We ran PBEsol on rescaled r2SCAN geometries on interstitial bromine diffusion in Al3 Ru2 (I4/mmm) (remark: not checked against measurements; the small cell strains the interstitial, raising its energy; the small cell strains the saddle, raising its energy; reaching this path from the most stable site may cost more) and found that its migration energy Em within the (001) plane excluding ZPE is 2.01 eV and its energy barrier to diffusion parallel to the (001) plane with zero-point vibrational energy from r2SCAN is 2.01 eV.

We ran r2SCAN meta-GGA on interstitial helium diffusion in Ir1 Si1 (Pnma) (via a kick-out step in which He replaces a lattice Si atom) (remark: not checked against measurements; the barrier within one plane is at rougher settings; one hop wasn't confirmed by a DFT saddle, so a barrier may be higher) and found that its migration energy Em within the (001) plane excluding ZPE is 1.38 eV and its ZPE-corrected diffusion barrier in the (001) plane is 1.34 eV.

We ran r2SCAN meta-GGA on interstitial fluorine diffusion in B2 Zr1 (P6/mmm) (remark: not checked against measurements) and found that its migration energy Em within the (001) plane excluding ZPE is 1.30 eV and its ZPE-corrected diffusion barrier in the (001) plane is 1.27 eV.

We ran PBEsol on rescaled r2SCAN geometries on Cl migration by the interstitial mechanism in Ta2C (P-3m1) (at rest Cl takes a site of C and pushes that atom out) (remark: not checked against measurements; the lowest interstitial has a host atom off its site, which may take a high barrier to reach; in the undisturbed crystal it would dissolve less, bind to vacancies more strongly and perhaps move faster; one hop wasn't confirmed by a DFT saddle, so a barrier may be higher; reaching this path from the most stable site may cost more) and found that its migration energy Em within the (001) plane excluding ZPE is 2.67 eV and its energy barrier to diffusion parallel to the (001) plane with zero-point vibrational energy from r2SCAN is 2.67 eV.